DFT results

r²SCAN predicts that a sheet of tetradymite-type Sb2SeTe2 [R-3m] (3 layers) has an ionisation energy of 4.7 eV.
HSE06@PBE gives a (101)-oriented slab of zinc thiogallate (about 9 Å thick (on the ordered crystal's own axes), with O for the outermost S) an electron affinity of 3.8 eV.
PBEsol predicts that In₃Al₅P₄As₂Sb₂ [Cm] has a volumetric mass density of 4.152 g/cm^3, a ⟨dNN⟩ of 2.457 Å, a cell parameter a of 14.30 Å, a b-axis length of 8.266 Å, a unit-cell parameter c of 8.249 Å and an angle β between the conventional lattice vectors a and c of 125.2 deg.
PBEsol predicts that the (001) surface of Ni2AuSn [Cmcm] (4.3 Å film) has a calculated energy band gap of 0.0 eV.
rVV10 gives a neutral Ga vacancy in intermetallic GaNi₂Al [Fm3̄m] (32-atom cell, from the pure elements) (remark: doubtful: it includes the strain energy of another functional's geometry) a formation energy of 1.5 eV.
PBE+D3(BJ) gives an As-on-Se substitution in SiSeS [Pban] (1 in 16) a cell parameter a of 5.534 Å, a b-axis length of 9.739 Å, a unit-cell parameter c of 11.36 Å, an average bond length at the dopant site (2 nearest neighbors) of 2.356 Å and a relative change in mean atomic volume of -0.557 %.
PBE+D3(BJ) gives a two-dimensional crystal of W₂SSe₃ [Pmc2₁] (1 layer) (remark: doubtful) an electron affinity of 3.7 eV.
PBEsol gives the gold indium telluride AuInTe₂ [P3m1] a calculated energy band gap of 0.0 eV.
HSE06 gives a (112̄0)-oriented surface of CuPt-ordered In₂PAs (4.2 Å film) a calculated energy band gap of 2.3 eV.
r2SCAN+rVV10 gives neutral interstitial Li in skippenite (Bi₂Se₂Te) (35-atom cell, from the pure elements) (remark: doubtful: it includes the strain energy of another functional's geometry) a formation energy of -1.1 eV.
LDA predicts that the (110) surface of WGeSi [I4mm] (6.9 Å film) has an E_vac − EF of 4.6 eV.
LDA predicts that Li2KAgF4 [I-4] (remark: doubtful: it includes the strain energy of another functional's geometry) has an E_form of -2.5 eV per atom.
LDA+U predicts that CdMnCl4 [C2/m] (remark: doubtful) has a hole eff. mass (directional harmonic avg.) of 1.323 m0.
PW91 predicts that intermetallic Fe₃PdPt₃Ni₅ [Pmmm] has a density of states within about 0.4 eV of the Fermi energy of 0.932 states/eV per atom, a spin polarization around the Fermi energy of -50.21 % and a maximum atom-resolved spin moment of 3.046 Bohr magnetons.
r2SCAN+rVV10 predicts that a neutral Si vacancy in SiGe₃ [P4̄m2] (32-atom cell) (remark: doubtful: the moment doesn't fit the electron count, so bands are partly filled on this k-mesh) has a total magnetic moment per cell of 0.664 Bohr magnetons and a maximum atom-resolved spin moment of 0.038 Bohr magnetons.
PBEsol gives a (101)-oriented surface of intermetallic Zr₂Au [I4/mmm] (9.4 Å film) a surface energy of 2.0 J m-2.
PBEsol gives cesium hexafluoromanganate(IV) [Fm3̄m] a maximum atom-resolved spin moment of 2.375 Bohr magnetons.
PBE+D3(BJ) predicts that a two-dimensional crystal of Cu₂SeTe [Pmm2] (3 layers) has a density of states within about 0.2 eV of the Fermi energy of 0.425 states/eV per atom.
PBE+D3(BJ) gives GeSSe [P3m1] a density of states within about 0.4 eV of the Fermi energy of 0.223 states/eV per atom.
PBEsol gives a (101̄0)-oriented surface of hexagonal Pd₂Ge [P6̄2m] (17.4 Å film) a density of states within about 0.2 eV of the Fermi energy of 0.270 states/eV per atom.
rev-vdW-DF2 predicts that a S-on-N substitution (site 2 of 2) in boron nitride [P6̄m2] (1 in 18) has a total magnetic moment per cell of 1 Bohr magnetons and a maximum atom-resolved spin moment of 0.088 Bohr magnetons.
PBEsol predicts that the thorium rhodium silicide ThRhSi₃ [I4mm] has a density of states within about 0.4 eV of the Fermi energy of 0.379 states/eV per atom.
r2SCAN+rVV10 gives Bi substituting for Se (6-fold site) in BaTiSe2H2 [Pmm2] (1 in 8) (remark: doubtful) a total magnetic moment per cell of 1 Bohr magnetons.
PBEsol predicts that a (100)-oriented surface of SnGeO₄ [P4̄2₁m] (9.2 Å film) has an electron affinity of 6.4 eV.